Computed values

hydroxylated (-111) surface of monoclinic HfO2 with terminal and bridging OH coverages of 2.3 and 2.3 nm⁻², respectively, reaction O-[C3H9Si]* + HfCl4 → O-HfCl3* + [C3H9Si]Cl at a full inhibitor layer of (dimethylamino)trimethylsilane (bound by SiMe3(NMe2) + H* → SiC3H9* + C2H7N; 3.1 per nm²), less one molecule per cell,, 1.31 nm² cell, gas at 10 Pa / transition-state theory on HSE06-D3(BJ)//r2SCAN+rVV10 (remark: not checked against measurements; the reference layer relaxed to a lower form; with estimated vibrations) / log10 of the forward rate constant from the adsorbed state (s⁻¹) at 250 °C -1.4
bare Cu(111) surface, reaction Hf(OiPr)4 → C12H27HfO4* + H* (by C-H scission; Hf(OiPr)4 = tetraisopropoxohafnium) at a full inhibitor layer of butanethiol (bound by BuSH → C4H9S* + ½ H2; 6.1 per nm²), less one molecule per cell,, 1.48 nm² cell, gas at 10 Pa / transition-state theory on rev-vdW-DF2//r2SCAN+rVV10 (remark: not checked against measurements; an unconfirmed saddle; with estimated vibrations) / log10 of the forward rate constant from the adsorbed state (s⁻¹) at 250 °C -4.5 / base-10 logarithm of the reactive sticking coefficient, 250 °C -18.1